{"compound": "monoclinic HfO2 (001)", "space_group": "P21/c", "system": "slab thickness = 5.3 Å", "method": "PBE", "electron affinity χ [eV]": 2.75, "measured": "HfO2 (phase not stated): electron affinity = 2.7 eV"}